InZrSeS (R3m) / r²SCAN / unscreened plasma energy of free electrons: 3.50 eV / least unscreened plasma energy over polarisations: 1.81 eV / lowest plasmon: 1.70 eV / width of clear window above plasmon: 0.00 eV / sunlight absorbed by an opaque piece: 56 % / daylight through a 10 nm film: 40 %